Computed values

According to PBE+D3(BJ), O1-NiO2 [P-3m1] (-1.5% biaxial strain in the (0001) plane) has an energy relative to the unstrained cell of 5.830 meV/atom and a mean in-plane stress, positive in tension of -6.046 GPa.
At the DFT-PBE level, Hf2ZrTiO8 [Pmm2] (+3% strain along the [100] axis, no transverse cell relaxation) (remark: doubtful) shows an energy relative to the unstrained cell of 11.14 meV/atom.
According to DFT-PBE, ReO3-type tungstia (under biaxial strain of +3% in the (001) plane) has an energy relative to the unstrained cell of 45.56 meV/atom and a mean in-plane stress, positive in tension of 16.14 GPa.
According to vdW-DF-cx, MgZnO2 [P4/mmm] (uniaxial strain ε = -2.4% along [110]) has an energy relative to the unstrained cell of 4.032 meV/atom and a uniaxial stress, positive in tension of -5.767 GPa.
At the GFN1-xTB (tight binding) level, GeSi2N4 [Cc] (-1% biaxial strain in the (001) plane) shows an energy relative to the unstrained cell of 2.396 meV/atom and a mean in-plane stress, positive in tension of -3.576 GPa.
At the PET-OMat-S (machine-learned potential) level, FeTaO2Se2 [P2/m] (uniaxial strain ε = -1.5% along [001]) shows an energy relative to the unstrained cell of 1.404 meV/atom and a uniaxial stress, positive in tension of -1.550 GPa.
According to CHGNet 0.3.0 (machine-learned potential), a sheet of Ge2SSe (+4% uniaxial strain along a shortest lattice vector, other dimensions held) (remark: doubtful: it relaxed to a cell whose proportions differ from the given one's by over 8%) has an energy relative to the unstrained cell of 5.484 meV/atom and a uniaxial stress, positive in tension of 0.875 N/m.
According to PET-OMat-S (machine-learned potential), RuCo3Si8 [R-3m] (+2.4% uniaxial strain along [1-100]) has an energy relative to the unstrained cell of 2.943 meV/atom and a uniaxial stress, positive in tension of 2.835 GPa.
According to PET-OMAD-S (machine-learned potential), TiTaAl6 [Cmmm] (-1.5% biaxial strain in the (010) plane) has an energy relative to the unstrained cell of 6.431 meV/atom and a mean in-plane stress, positive in tension of -4.632 GPa.
According to MACE-MPA-0 (machine-learned potential), HgZn3S3Se [P3m1] (+3% strain along the [1-100] axis, no transverse cell relaxation) has an energy relative to the unstrained cell of 5.603 meV/atom and a uniaxial stress, positive in tension of 2.578 GPa.
At the GFN1-xTB (tight binding) level, CuPt-ordered In2PAs ((0001) plane strained biaxially by +2%, remaining dimensions unchanged) shows an energy relative to the unstrained cell of 8.886 meV/atom and a mean in-plane stress, positive in tension of 2.503 GPa.
According to PET-MAD-S 1.6 (machine-learned potential), Al3GaP4 [Cm] (+3.6% strain along the [010] axis, no transverse cell relaxation) has an energy relative to the unstrained cell of 11.90 meV/atom and a uniaxial stress, positive in tension of 5.060 GPa.
At the PET-OMat-S (machine-learned potential) level, NiCo2Se4 [Fd-3m] (-3% biaxial strain in the (001) plane) shows an energy relative to the unstrained cell of 16.52 meV/atom and a mean in-plane stress, positive in tension of -5.551 GPa.
At the GFN1-xTB (tight binding) level, Ti4CN3 [P4/mmm] (uniaxial strain ε = -2% along [001]) shows an energy relative to the unstrained cell of 3.518 meV/atom and a uniaxial stress, positive in tension of -6.395 GPa.
At the rigid-ion Morse (force field) level, wurtzite magnesium monoxide [P6_3mc] (under biaxial strain of -1% in the (10-10) plane) shows an energy relative to the unstrained cell of 0.755 meV/atom and a mean in-plane stress, positive in tension of -0.993 GPa.
At the MACE-MPA-0 (machine-learned potential) level, ScBi2GaO6 [R-3] (-2% biaxial strain in the (0001) plane) shows an energy relative to the unstrained cell of 9.600 meV/atom and a mean in-plane stress, positive in tension of -5.904 GPa.
At the PET-MAD-S 1.6 (machine-learned potential) level, Y6ScInN8 [C2/m] (+2.4% strain along the [001] axis, no transverse cell relaxation) shows an energy relative to the unstrained cell of 7.493 meV/atom and a uniaxial stress, positive in tension of 6.967 GPa.
According to PET-OMat-S+D3(BJ) (machine-learned potential), Ge3SiO8 [C2/m] (+2.25% strain along the [100] axis, no transverse cell relaxation) has an energy relative to the unstrained cell of 4.051 meV/atom and a uniaxial stress, positive in tension of 6.193 GPa.
According to MACE-MPA-0 (machine-learned potential), Fe8PtNi3 [P-3m1] (uniaxial strain ε = -1.5% along [0001]) has an energy relative to the unstrained cell of 1.870 meV/atom and a uniaxial stress, positive in tension of -3.245 GPa.
According to optB88-vdW, W2SSe3 [P2/m] (-1% biaxial strain in the (001) plane) has an energy relative to the unstrained cell of 3.060 meV/atom and a mean in-plane stress, positive in tension of -2.392 GPa.
At the PET-OMat-S+D3(BJ) (machine-learned potential) level, MgZnSe2 [R3m] (+0.5% uniaxial strain along [11-20]) shows an energy relative to the unstrained cell of 0.115 meV/atom and a uniaxial stress, positive in tension of 0.295 GPa.
According to bond-order (force field), Cd2ZnTe3 [I-4m2] (-3% strain along the [001] axis, no transverse cell relaxation) has an energy relative to the unstrained cell of 5.396 meV/atom and a uniaxial stress, positive in tension of -1.837 GPa.
According to PET-MAD-S 1.6+D3(BJ) (machine-learned potential), B1 lithium hydride (uniaxial strain ε = -1% along [111]) has an energy relative to the unstrained cell of 0.276 meV/atom and a uniaxial stress, positive in tension of -1.135 GPa.
At the SevenNet-0 (machine-learned potential) level, NiAs-type CrTe [P63/mmc] (-3% biaxial strain in the (0001) plane, other dimensions held) shows an energy relative to the unstrained cell of 13.89 meV/atom and a mean in-plane stress, positive in tension of -3.347 GPa.